DFT results

r2SCAN on HSE06 geometries predicts that a substitutional iron impurity at the zirconium site in monoclinic O2Zr [P21/c] (charge -2, spin 2, about C1 symmetry, nucleus: Fe with 6 O at 2.09 to 2.34 Å, part of the defect and with the most spin) (remark: transition-metal guests' couplings missed their lab check; the orbital term is left out, and may be large) has an A_iso(⁵⁷Fe) of -18.6 MHz and an iron-57 axial hyperfine constant (A∥ − A_iso)/2 of 5.31 MHz. HSE06 gives the complex formed by a substitutional oxygen impurity at the nitrogen site and a substitutional iron impurity at the gallium site in wurtzite GaN (charge 0, spin 2, about Cs symmetry, nucleus: Fe with 3 N at 1.98 to 2.07 Å and 1 O at 2.20 Å, part of the defect and with the most spin) (remark: transition-metal guests' couplings missed their lab check; the orbital term is left out, and may be large) an A_iso(⁵⁷Fe) of -11.2 MHz and an iron-57 axial hyperfine constant (A∥ − A_iso)/2 of 5.75 MHz. DD-PBE0 on HSE06 geometries predicts that the complex formed by a substitutional iron impurity at the gallium site and a substitutional aluminum impurity at the gallium site in β-Ga2O3 [C2/m] (charge 0, spin 5/2, on the Ga site with 6 O at a mean 2.00 Å and the Ga site with 6 O at a mean 2.00 Å, about C1 symmetry, nucleus: Fe with 6 O at 1.96 to 2.14 Å, part of the defect and with the most spin) (remark: transition-metal guests' couplings missed their lab check; the orbital term is left out, and may be large) has an A_iso(⁵⁷Fe) of -21.0 MHz and an iron-57 axial hyperfine constant (A∥ − A_iso)/2 of 0.09 MHz. r2SCAN on HSE06 geometries predicts that iron at an interstitial site in zincblende AsGa (charge +1, spin 3/2, about C3v symmetry, nucleus: Fe with 4 Ga at 2.56 to 2.62 Å and 6 As at 2.78 to 2.89 Å, part of the defect and with the most spin) (remark: transition-metal guests' couplings missed their lab check; the orbital term is left out, and may be large) has an A_iso(⁵⁷Fe) of -11.2 MHz and an iron-57 axial hyperfine constant (A∥ − A_iso)/2 of 2.20 MHz.